Calculated properties

| Formula | Space group | System | Method | Result |
|---|---|---|---|---|
| FeVNb | Imma | in the NbMnFe lattice | DFT (r2SCAN) | frequency of the lowest Γ-point optical mode (negative values denote imaginary frequencies) 132.3 cm^-1 |
| ordered Ga0.5Al0.5Se | Pnma | - | DFT (LDA) | average electron effective mass 0.40 m_0 |
| Nb2H | C222 | - | SOGGA | electronic DOS in a window of about ±0.2 eV centered on the Fermi energy 0.592 states/eV per atom; mean Fermi speed 5.000 10⁵ m/s; VRH shear modulus G 41.29 GPa; E_Hill 115.6 GPa; polarization-averaged intraband plasma energy 6.238 eV; direction-averaged ρλ 7.876 10⁻¹⁶ Ω m² |
| GaAl2In3Sb6 | P31m | ε_biax = +0.75% in the (0001) plane | DFT (r2SCAN) | out-of-plane strain normal to (0001) -0.327 % |
| MoV2Si | P42/mmc | - | LAK | electronic DOS in a window of about ±0.2 eV centered on the Fermi energy 0.577 states/eV per atom |
| CrAg5 | Cmmm | - | AM05 | electronic DOS in a window of about ±0.4 eV centered on the Fermi energy 0.341 states/eV per atom; maximum spin magnetic moment on a single atom 3.829 Bohr magnetons |
| Bi2GaInO8 | P-1 | - | DFT (LDA) | atomic volume 13 Å^3/atom |
| CuLaN | P42/mmc | - | MACE-MPA-0 (machine-learned potential) | second-order elastic constant C44 31.99 GPa; VRH Poisson's ratio 0.308; longitudinal sound velocity v_l (polycrystalline) 4.415 km/s; transverse sound velocity v_t of the polycrystalline aggregate 2.325 km/s; Debye temperature from elastic wave velocities 301.4 K |